Computed values

Within PBEsol, a perfect crystal of hcp Ru (pulled normal to (11-22) at 0 K with the lateral lattice held and no shear, in its smallest cell, which allows no slip) (remark: not checked against measurements) is found to have an ideal tensile strength (the highest normal stress) of 50.8 GPa.
the dissociation of aqueous [Pt(C2H8N2)(H2O)2]²⁺ into [Pt(C2H8N2)(OH)(H2O)]⁺ and H⁺ (ligand, in any protonation state: ethylenediamine) was studied in r2SCAN-D4/SMD//B3LYP-D4 with 12 explicit outer waters (remark: the same calculation in ωB97M-V/SMD missed its lab check; the method's mean absolute error on like measurements is 2.6 log units), where its pKa at 25 °C equals 3.2.